Ti₂Cu₃ in I4/mmm, tetragonal, -1% (001) biaxial strain
functional: EAM (force field)
remark: doubtful: it relaxed to a cell whose proportions differ from the given one's by over 8%
energy relative to the unstrained cell: 0.397 meV/atom
mean in-plane stress, positive in tension: -0.437 GPa

TiNi₄Al₅ in P4/mmm, tetragonal, -2% (001) biaxial strain
functional: TM
reflectance at 589 nm: 51.36 %
refractive index at 589 nm: 2.420
extinction coefficient at 589 nm: 2.864
refractive index at 193 nm: 1.682
extinction coefficient at 193 nm: 2.343

Mo2CrRuN4 in P3m1, P3m1 order with 4% unlike pairs
functional: PBEsol+DMFT
largest lasting moment of a d shell in the paramagnet: 1.274 μB
largest instantaneous moment of a d shell: 2.189 μB
mass enhancement of the quasiparticles: 1.897

Ga₈TeSe₄S₃ in P3m1, trigonal, 2 GPa
functional: HSE06+D3
volume: 22.9 Å³/atom

Ti₅Al₁₁ in P4mm, tetragonal, uniaxial strain ε = +3.6% along [110]
functional: HSE06
theoretical band gap: 0.00 eV

YPtAlGe in Cmcm, orthorhombic
functional: vdW-DF3-opt2
density of states within about 0.2 eV of the Fermi level: 0.499 states/eV per atom

Sr₂PbSnO in P4/mmm, tetragonal
functional: r2SCAN
volume: 26.5 Å³/atom

NaScSe₂ in P3m1, trigonal, at the lattice parameters of CuScSe₂
functional: PET-OMat-S (machine-learned potential)
elastic constant C11: 118.5 GPa
elastic constant C12: 71.67 GPa
elastic constant C13: 87.90 GPa
elastic constant C33: 127.2 GPa
elastic constant C44: -45.32 GPa